Relaxed structures from a DFT study of the reaction Br* + H* → HBr(g) (recombinative desorption) at facing atoms of two dimer rows (Si-Br and Si-H) on otherwise H-covered Si(001)-2×1

They can include metastable forms, forms that only their symmetry keeps from distorting, and reference structures, such as a clean host or a free molecule. Many lattices were held, and may come from another functional. Learned potentials proposed many of the starting structures, and made any amorphous part.

A slab (1 Br, 47 H and 112 Si atoms), relaxed in r2SCAN+rVV10 with the first 64 atoms held:
160
Lattice="15.3748 0 0 0 15.3748 0 0 0 25" pbc="T T F"
H 1.922 0.789 6
H 5.766 0.789 6
H 9.609 0.789 6
H 13.453 0.789 6
H 1.922 3.055 6
H 5.766 3.055 6
H 9.609 3.055 6
H 13.453 3.055 6
H 1.922 4.633 6
H 5.766 4.633 6
H 9.609 4.633 6
H 13.453 4.633 6
H 1.922 6.899 6
H 5.766 6.899 6
H 9.609 6.899 6
H 13.453 6.899 6
H 1.922 8.476 6
H 5.766 8.476 6
H 9.609 8.476 6
H 13.453 8.476 6
H 1.922 10.742 6
H 5.766 10.742 6
H 9.609 10.742 6
H 13.453 10.742 6
H 1.922 12.32 6
H 5.766 12.32 6
H 9.609 12.32 6
H 13.453 12.32 6
H 1.922 14.586 6
H 5.766 14.586 6
H 9.609 14.586 6
H 13.453 14.586 6
Si 1.922 1.922 6.968
Si 5.766 1.922 6.968
Si 9.609 1.922 6.968
Si 13.453 1.922 6.968
Si 1.922 5.766 6.968
Si 5.766 5.766 6.968
Si 9.609 5.766 6.968
Si 13.453 5.766 6.968
Si 1.922 9.609 6.968
Si 5.766 9.609 6.968
Si 9.609 9.609 6.968
Si 13.453 9.609 6.968
Si 1.922 13.453 6.968
Si 5.766 13.453 6.968
Si 9.609 13.453 6.968
Si 13.453 13.453 6.968
Si 0 1.922 8.327
Si 3.844 1.922 8.327
Si 7.687 1.922 8.327
Si 11.531 1.922 8.327
Si 0 5.766 8.327
Si 3.844 5.766 8.327
Si 7.687 5.766 8.327
Si 11.531 5.766 8.327
Si 0 9.609 8.327
Si 3.844 9.609 8.327
Si 7.687 9.609 8.327
Si 11.531 9.609 8.327
Si 0 13.453 8.327
Si 3.844 13.453 8.327
Si 7.687 13.453 8.327
Si 11.531 13.453 8.327
Si 3.876 0 9.683
Si 7.654 0 9.683
Si 11.563 0 9.683
Si 15.342 0 9.683
Si 3.874 3.843 9.681
Si 7.654 3.844 9.683
Si 11.564 3.844 9.682
Si 15.342 3.844 9.682
Si 3.875 7.687 9.682
Si 7.654 7.687 9.682
Si 11.565 7.687 9.681
Si 15.343 7.687 9.682
Si 3.874 11.531 9.681
Si 7.654 11.531 9.683
Si 11.564 11.531 9.682
Si 15.342 11.531 9.682
Si 1.921 -0.001 10.955
Si 1.921 3.843 10.955
Si 9.609 3.841 10.954
Si 1.921 7.686 10.956
Si 9.61 7.686 10.951
Si 1.921 11.53 10.955
Si 9.609 11.53 10.954
Si 9.608 15.373 10.955
Si 5.765 -0.001 11.122
Si 13.452 -0.001 11.122
Si 5.762 3.841 11.12
Si 13.453 3.842 11.122
Si 5.763 7.686 11.12
Si 13.453 7.687 11.122
Si 5.763 11.532 11.12
Si 13.453 11.531 11.122
Si 1.921 1.92 12.268
Si 9.607 1.921 12.269
Si 1.921 5.764 12.269
Si 9.613 5.766 12.265
Si 1.922 9.608 12.269
Si 9.613 9.605 12.265
Si 1.921 13.451 12.268
Si 9.607 13.451 12.269
Si 5.763 1.921 12.523
Si 13.452 1.921 12.523
Si 5.756 5.763 12.517
Si 13.455 5.764 12.522
Si 5.756 9.609 12.517
Si 13.455 9.609 12.522
Si 5.764 13.452 12.523
Si 13.451 13.452 12.523
Si 7.789 5.751 13.747
Si 7.789 9.62 13.747
Si 0.108 1.921 13.761
Si 3.732 1.921 13.761
Si 7.795 1.922 13.761
Si 11.42 1.921 13.761
Si 0.109 5.765 13.761
Si 3.731 5.765 13.764
Si 11.424 5.762 13.761
Si 0.11 9.608 13.761
Si 3.731 9.607 13.765
Si 11.424 9.609 13.761
Si 7.795 13.45 13.761
Si 0.108 13.452 13.76
Si 3.732 13.451 13.761
Si 11.42 13.45 13.761
Si 8.406 7.685 14.932
Si 0.715 -0.001 14.978
Si 0.716 3.843 14.979
Si 3.124 3.842 14.981
Si 8.402 3.843 14.983
Si 10.81 3.843 14.98
Si 0.717 7.686 14.979
Si 3.126 7.686 14.985
Si 10.817 7.686 14.975
Si 0.716 11.531 14.979
Si 3.124 11.53 14.981
Si 8.402 11.528 14.983
Si 10.81 11.529 14.98
Si 3.124 15.373 14.979
Si 8.402 15.373 14.978
Si 10.81 15.373 14.978
H 0.18 3.842 16.372
H 3.657 3.84 16.374
H 7.861 3.849 16.372
H 11.343 3.844 16.374
H 0.18 7.685 16.372
H 3.659 7.686 16.378
H 11.309 7.686 16.384
H 0.18 11.529 16.372
H 3.657 11.532 16.374
H 7.861 11.52 16.372
H 11.343 11.527 16.374
H 0.181 15.373 16.372
H 3.657 15.373 16.372
H 7.868 15.373 16.372
H 11.344 15.373 16.372
Br 7.564 7.684 17.02

A slab (46 H and 112 Si atoms), relaxed in r2SCAN+rVV10 with the first 64 atoms held:
158
Lattice="15.3748 0 0 0 15.3748 0 0 0 25" pbc="T T F"
H 1.922 0.789 6
H 5.766 0.789 6
H 9.609 0.789 6
H 13.453 0.789 6
H 1.922 3.055 6
H 5.766 3.055 6
H 9.609 3.055 6
H 13.453 3.055 6
H 1.922 4.633 6
H 5.766 4.633 6
H 9.609 4.633 6
H 13.453 4.633 6
H 1.922 6.899 6
H 5.766 6.899 6
H 9.609 6.899 6
H 13.453 6.899 6
H 1.922 8.476 6
H 5.766 8.476 6
H 9.609 8.476 6
H 13.453 8.476 6
H 1.922 10.742 6
H 5.766 10.742 6
H 9.609 10.742 6
H 13.453 10.742 6
H 1.922 12.32 6
H 5.766 12.32 6
H 9.609 12.32 6
H 13.453 12.32 6
H 1.922 14.586 6
H 5.766 14.586 6
H 9.609 14.586 6
H 13.453 14.586 6
Si 1.922 1.922 6.968
Si 5.766 1.922 6.968
Si 9.609 1.922 6.968
Si 13.453 1.922 6.968
Si 1.922 5.766 6.968
Si 5.766 5.766 6.968
Si 9.609 5.766 6.968
Si 13.453 5.766 6.968
Si 1.922 9.609 6.968
Si 5.766 9.609 6.968
Si 9.609 9.609 6.968
Si 13.453 9.609 6.968
Si 1.922 13.453 6.968
Si 5.766 13.453 6.968
Si 9.609 13.453 6.968
Si 13.453 13.453 6.968
Si 0 1.922 8.327
Si 3.844 1.922 8.327
Si 7.687 1.922 8.327
Si 11.531 1.922 8.327
Si 0 5.766 8.327
Si 3.844 5.766 8.327
Si 7.687 5.766 8.327
Si 11.531 5.766 8.327
Si 0 9.609 8.327
Si 3.844 9.609 8.327
Si 7.687 9.609 8.327
Si 11.531 9.609 8.327
Si 0 13.453 8.327
Si 3.844 13.453 8.327
Si 7.687 13.453 8.327
Si 11.531 13.453 8.327
Si 3.876 0 9.682
Si 7.654 0 9.682
Si 11.564 0 9.682
Si 15.341 0 9.682
Si 3.874 3.844 9.682
Si 7.655 3.844 9.682
Si 11.564 3.844 9.681
Si 15.341 3.843 9.681
Si 3.876 7.687 9.683
Si 7.655 7.687 9.683
Si 11.563 7.687 9.685
Si 15.345 7.687 9.686
Si 3.874 11.531 9.682
Si 7.655 11.531 9.682
Si 11.564 11.531 9.681
Si 15.342 11.532 9.681
Si 1.921 0 10.953
Si 9.61 0 10.952
Si 1.919 3.844 10.955
Si 9.61 3.842 10.955
Si 1.926 7.687 10.961
Si 9.608 7.687 10.959
Si 1.919 11.531 10.955
Si 9.609 11.532 10.955
Si 5.765 0 11.121
Si 13.452 0 11.122
Si 5.766 3.841 11.12
Si 13.452 3.842 11.12
Si 5.765 7.687 11.122
Si 13.454 7.687 11.126
Si 5.765 11.533 11.12
Si 13.453 11.532 11.12
Si 1.92 1.921 12.266
Si 9.609 1.92 12.266
Si 1.922 5.766 12.276
Si 9.612 5.766 12.273
Si 1.922 9.609 12.275
Si 9.611 9.608 12.273
Si 1.92 13.453 12.266
Si 9.609 13.454 12.267
Si 5.764 1.921 12.522
Si 13.452 1.922 12.522
Si 5.766 5.764 12.519
Si 13.454 5.76 12.523
Si 5.765 9.611 12.519
Si 13.454 9.614 12.522
Si 5.764 13.454 12.522
Si 13.452 13.452 12.523
Si 0.109 1.921 13.76
Si 3.732 1.92 13.759
Si 7.796 1.92 13.758
Si 11.42 1.921 13.76
Si 0.107 5.762 13.765
Si 3.745 5.757 13.764
Si 7.789 5.758 13.762
Si 11.426 5.761 13.764
Si 0.106 9.612 13.764
Si 3.744 9.617 13.764
Si 7.788 9.617 13.762
Si 11.426 9.614 13.763
Si 0.109 13.452 13.76
Si 3.732 13.454 13.759
Si 7.796 13.455 13.758
Si 11.42 13.453 13.76
Si 3.105 7.687 14.924
Si 8.429 7.688 14.923
Si 0.716 -0.001 14.977
Si 3.123 -0.001 14.977
Si 8.404 0 14.977
Si 10.811 0 14.978
Si 0.719 3.841 14.981
Si 3.127 3.838 14.982
Si 8.404 3.838 14.979
Si 10.811 3.84 14.979
Si 0.71 7.688 14.979
Si 10.824 7.687 14.977
Si 0.719 11.533 14.98
Si 3.127 11.536 14.981
Si 8.404 11.537 14.979
Si 10.811 11.534 14.98
H 0.182 -0.001 16.371
H 3.658 -0.001 16.37
H 7.869 -0.001 16.37
H 11.345 0.001 16.372
H 0.185 3.837 16.375
H 3.662 3.835 16.375
H 7.869 3.837 16.372
H 11.343 3.838 16.374
H 0.183 7.688 16.374
H 11.352 7.688 16.372
H 0.185 11.536 16.374
H 3.661 11.539 16.375
H 7.868 11.537 16.372
H 11.343 11.535 16.374
